First-principles data

At the DD-RSH-CAM level, N at the Se position (N$_{\mathrm{Se}}$) in AgBaSe$_{3}$Y [No. 63] (4c lattice site at (0, 0.08, 0.25) in reduced coordinates) (remark: further charges may be stable) shows a transition level above valence band (+2/-1) of 0.38 eV and a transition level below conduction band (+2/-1) of 2.01 eV.
At the r2SCAN with HSE06 band edges level, a F-on-O antisite defect (F$_{\mathrm{O}}$) in fluoborite (BF$_{3}$Mg$_{3}$O$_{3}$) shows a transition level above valence band (+1/-1) of 5.28 eV and a transition level below conduction band (+1/-1) of 2.31 eV.
At the r2SCAN with HSE06 band edges level, a H interstitial (H$_{\mathrm{i}}$) in C-type dysprosium oxide (remark: 4f levels left out) shows a transition level above valence band (+1/-1) of 3.32 eV and a transition level below conduction band (+1/-1) of 2.16 eV.
According to r2SCAN with HSE06 band edges, substitutional Ho on the Ag site in Ag2 In1 O4 Sc1 [P-3m1] (remark: further charges may be stable; 4f levels left out) has a transition level above valence band (+2/+1) of 1.97 eV, a transition level below conduction band (+2/+1) of 0.21 eV, a transition level above valence band (+1/0) of 2.13 eV and a transition level below conduction band (+1/0) of 0.05 eV.